Simulation summary

compound & symmetry & case & functional & remark & result \\
\hline
Si & P63/mmc & hexagonal-diamond structure, in shear on (10-10) along [-12-10], other stresses relaxed & RPBE & - & shear stress (true) at 21% applied shear strain 9.40 GPa; shear stress (true) at 24.5% applied shear strain 9.50 GPa; shear stress (true) at 28% applied shear strain 9.19 GPa \\
cubic ScN (scandium nitride) & Fm-3m, cubic & fully relaxed (111)[11-2] shear deformation & DFT (PBEsol) & past the first instability in r2SCAN & shear stress (true) at 10.5% applied shear strain 17.3 GPa; shear stress (true) at 14% applied shear strain 22.7 GPa; shear stress (true) at 17.5% applied shear strain 27.5 GPa; shear stress (true) at 21% applied shear strain 31.8 GPa; shear stress (true) at 24.5% applied shear strain 35.3 GPa; shear stress (true) at 28% applied shear strain 38.3 GPa \\
SrF2 & Fm-3m & fluorite-type structure, in shear on (111) along [11-2], other stresses relaxed & r2SCAN meta-GGA & - & shear stress (true) at 21% applied shear strain 7.90 GPa \\
cubic TiN (titanium nitride) & Fm-3m, cubic & fully relaxed (111)[11-2] shear deformation & DFT (PBEsol) & - & shear stress (true) at 1.4% applied shear strain 3.20 GPa; shear stress (true) at 3.5% applied shear strain 7.89 GPa; shear stress (true) at 7% applied shear strain 15.5 GPa; shear stress (true) at 10.5% applied shear strain 22.9 GPa; shear stress (true) at 14% applied shear strain 29.5 GPa \\
cubic VN (vanadium nitride) & Fm-3m, cubic & fully relaxed (001)[110] shear deformation & DFT (PBEsol) & in r2SCAN the structure is unstable, or nearly so, even before it's strained & shear stress (true) at 1.4% applied shear strain 1.99 GPa; shear stress (true) at 3.5% applied shear strain 4.82 GPa; shear stress (true) at 7% applied shear strain 9.18 GPa; shear stress (true) at 10.5% applied shear strain 12.9 GPa; shear stress (true) at 14% applied shear strain 15.6 GPa; shear stress (true) at 17.5% applied shear strain 17.9 GPa \\
cubic NbN (niobium nitride) & Fm-3m, cubic & fully relaxed (110)[001] shear deformation & r2SCAN meta-GGA & in r2SCAN the structure is unstable, or nearly so, even before it's strained & shear stress (true) at 15.8% applied shear strain 10.1 GPa; shear stress (true) at 17.5% applied shear strain 10.5 GPa; shear stress (true) at 21% applied shear strain 12.6 GPa; shear stress (true) at 24.5% applied shear strain 16.0 GPa; shear stress (true) at 28% applied shear strain 20.4 GPa; shear stress (true) at 31.5% applied shear strain 26.1 GPa \\
cubic ZrC (zirconium carbide) & Fm-3m, cubic & fully relaxed (111)[11-2] shear deformation & r2SCAN meta-GGA & past the first instability in r2SCAN & shear stress (true) at 38.5% applied shear strain 49.0 GPa; shear stress (true) at 42% applied shear strain 49.8 GPa; shear stress (true) at 45.5% applied shear strain 49.9 GPa; shear stress (true) at 49% applied shear strain 49.0 GPa; shear stress (true) at 52.5% applied shear strain 47.1 GPa \\
tetragonal Ru2Al3 & I4/mmm, tetragonal & Os2Al3-type, (010)[100] shear, other stress components relaxed & DFT (PBEsol) & - & shear stress (true) at 1.4% applied shear strain 1.87 GPa; shear stress (true) at 3.5% applied shear strain 4.65 GPa; shear stress (true) at 7% applied shear strain 9.05 GPa; shear stress (true) at 10.5% applied shear strain 13.0 GPa; shear stress (true) at 14% applied shear strain 16.4 GPa; shear stress (true) at 17.5% applied shear strain 19.4 GPa \\
cubic CdTe (cadmium telluride) & F-43m, cubic & fully relaxed (110)[001] shear deformation & r2SCAN meta-GGA & past the peak, where the crystal may have given way & shear stress (true) at 25.8% applied shear strain 1.20 GPa \\
InP & P63mc & wurtzite structure, in shear on (0001) along [1-100], other stresses relaxed & DFT (PBEsol) & - & shear stress (true) at 21% applied shear strain 4.44 GPa; shear stress (true) at 24.5% applied shear strain 4.76 GPa; shear stress (true) at 28% applied shear strain 4.95 GPa; shear stress (true) at 31.5% applied shear strain 4.92 GPa; shear stress (true) at 35% applied shear strain 4.58 GPa \\
hexagonal VSi2 (vanadium disilicide) & P6222, hexagonal & C40 crystal, shear plane (0001), shear direction [01-10], cell otherwise free to relax & DFT (PBEsol) & - & shear stress (true) at 1.4% applied shear strain 1.95 GPa; shear stress (true) at 3.5% applied shear strain 4.86 GPa; shear stress (true) at 7% applied shear strain 9.64 GPa; shear stress (true) at 10.5% applied shear strain 14.2 GPa; shear stress (true) at 14% applied shear strain 18.4 GPa; shear stress (true) at 17.5% applied shear strain 21.7 GPa \\
ZrN & Fm-3m & in shear on (110) along [1-10], other stresses relaxed & RPBE & - & shear stress (true) at 1.4% applied shear strain 2.62 GPa; shear stress (true) at 3.5% applied shear strain 6.58 GPa; shear stress (true) at 7% applied shear strain 13.0 GPa; shear stress (true) at 10.5% applied shear strain 18.3 GPa \\
cubic Nb (niobium) & Im-3m, cubic & fully relaxed (110)[001] shear deformation & r2SCAN meta-GGA & the structure may change to another form before the highest stress; past the first instability in r2SCAN & shear stress (true) at 35% applied shear strain 15.7 GPa; shear stress (true) at 38.5% applied shear strain 16.2 GPa; shear stress (true) at 40.2% applied shear strain 16.0 GPa; shear stress (true) at 42% applied shear strain 15.5 GPa \\
TaAl3 & I4/mmm & D022 structure, in shear on (001) along [110], other stresses relaxed & r2SCAN meta-GGA & past the first instability in r2SCAN & shear stress (true) at 21% applied shear strain 17.6 GPa; shear stress (true) at 24.5% applied shear strain 17.8 GPa; shear stress (true) at 28% applied shear strain 17.6 GPa; shear stress (true) at 31.5% applied shear strain 17.5 GPa; shear stress (true) at 35% applied shear strain 17.0 GPa \\
cubic GaP (gallium phosphide) & F-43m, cubic & fully relaxed (111)[1-10] shear deformation & DFT (PBEsol) & - & shear stress (true) at 1.4% applied shear strain 0.61 GPa; shear stress (true) at 3.5% applied shear strain 1.52 GPa; shear stress (true) at 7% applied shear strain 2.98 GPa; shear stress (true) at 10.5% applied shear strain 4.33 GPa; shear stress (true) at 14% applied shear strain 5.53 GPa; shear stress (true) at 17.5% applied shear strain 6.52 GPa \\
hexagonal Ti2AlC & P63/mmc, hexagonal & MAX phase, relaxed shear along [1-100] on (0001) & DFT (PBEsol) & - & shear stress (true) at 1.4% applied shear strain 1.62 GPa; shear stress (true) at 3.5% applied shear strain 3.97 GPa; shear stress (true) at 7% applied shear strain 7.36 GPa; shear stress (true) at 8.8% applied shear strain 8.53 GPa; shear stress (true) at 10.5% applied shear strain 9.29 GPa; shear stress (true) at 11.1% applied shear strain 9.34 GPa \\
tetragonal SiO2 (silica) & P41212, tetragonal & α-cristobalite type, shear plane (010), shear direction [100], other stresses relaxed to zero & RPBE & - & shear stress (true) at 21% applied shear strain 5.57 GPa; shear stress (true) at 24.5% applied shear strain 6.46 GPa; shear stress (true) at 28% applied shear strain 7.34 GPa; shear stress (true) at 31.5% applied shear strain 8.25 GPa; shear stress (true) at 35% applied shear strain 9.21 GPa; shear stress (true) at 38.5% applied shear strain 10.2 GPa \\
hexagonal MoSi2 (molybdenum disilicide) & P6222, hexagonal & C40 crystal, shear plane (11-21), shear direction [1-100], cell otherwise free to relax & r2SCAN meta-GGA & treated as a metal, though r2SCAN gives it a small gap & shear stress (true) at 21% applied shear strain 24.4 GPa; shear stress (true) at 22.8% applied shear strain 23.9 GPa; shear stress (true) at 24.5% applied shear strain 22.8 GPa \\
Ge & Fd-3m & ordered alloy with Si on 1 of 16 Ge sites, neutral Ge15Si cell of symmetry F-43m, in shear on (111) along [11-2], other stresses relaxed & r2SCAN meta-GGA & - & shear stress (true) at 21% applied shear strain 6.16 GPa; shear stress (true) at 24.5% applied shear strain 6.34 GPa; shear stress (true) at 28% applied shear strain 6.40 GPa; shear stress (true) at 31.5% applied shear strain 6.37 GPa; shear stress (true) at 35% applied shear strain 6.22 GPa \\
hexagonal Ti5Si3 (pentatitanium trisilicide) & P63/mcm, hexagonal & Mn5Si3-type, (01-10)[0001] shear, other stress components relaxed & DFT (PBEsol) & - & shear stress (true) at 21% applied shear strain 17.4 GPa; shear stress (true) at 23.2% applied shear strain 17.9 GPa; shear stress (true) at 24.5% applied shear strain 17.8 GPa; shear stress (true) at 25.4% applied shear strain 17.5 GPa; shear stress (true) at 26.2% applied shear strain 17.0 GPa; shear stress (true) at 28% applied shear strain 15.1 GPa \\
orthorhombic PtSi (platinum silicide) & Pnma, orthorhombic & MnP-type, b < a < c, (010)[100] shear, all other stress components relaxed & RPBE & in r2SCAN the structure is unstable, or nearly so, even before it's strained & shear stress (true) at 21% applied shear strain 4.91 GPa; shear stress (true) at 24.5% applied shear strain 5.32 GPa; shear stress (true) at 28% applied shear strain 5.67 GPa; shear stress (true) at 29.8% applied shear strain 5.79 GPa; shear stress (true) at 30.6% applied shear strain 5.80 GPa \\
hexagonal WC (tungsten carbide) & P-6m2, hexagonal & WC-type, (10-11)[-12-10] shear, other stress components relaxed & DFT (PBEsol) & - & shear stress (true) at 1.4% applied shear strain 3.78 GPa; shear stress (true) at 3.5% applied shear strain 9.48 GPa; shear stress (true) at 7% applied shear strain 18.5 GPa; shear stress (true) at 10.5% applied shear strain 26.5 GPa; shear stress (true) at 14% applied shear strain 33.2 GPa; shear stress (true) at 17.5% applied shear strain 37.6 GPa \\
cubic NiAl (nickel monoaluminide) & Pm-3m, cubic & relaxed (110)[001] shear, constant hydrostatic P = 4 GPa, stress and strain measured from the pressurized state & RPBE & - & shear stress (true) at 1.4% applied shear strain 1.66 GPa; shear stress (true) at 3.5% applied shear strain 4.13 GPa; shear stress (true) at 7% applied shear strain 8.02 GPa; shear stress (true) at 10.5% applied shear strain 11.3 GPa; shear stress (true) at 14% applied shear strain 13.8 GPa; shear stress (true) at 17.5% applied shear strain 15.4 GPa \\